Calculated properties

Na2HgSiS4 in I-42m, #121, in the Ag2HgSiS4 lattice / r2SCAN / mean nearest-neighbour distance 2.283 Å / average Na-site bond length (4 nearest neighbors) 2.574 Å
K3H2Cl in P-3m1, #164 / PBEsol+D3(BJ)-ATM / elastic stiffness c33 28.05 GPa / elastic stiffness c44 14.91 GPa / isotropic Poisson ratio (VRH) 0.233 / polycrystalline longitudinal elastic wave velocity vl 4.176 km/s / shear sound speed (polycrystalline) 2.464 km/s / Debye temperature (elastic) 283.6 K
BaCa3Zn4Ge4 in C2/m, #12, uniaxially strained by -2.4% along [001], zero transverse strain / HSE06 / density of electronic states g(E) within roughly 0.4 eV on either side of the Fermi level 0.138 states/eV per atom / strain energy 6.087 meV/atom / σ_uniaxial (tensile > 0) -3.506 GPa
MgSc2Pd3 in P4/mmm, +3.6% uniaxial strain along [110] / HSE06 (remark: without LO-TO splitting) / top zone-centre optical mode 285 1/cm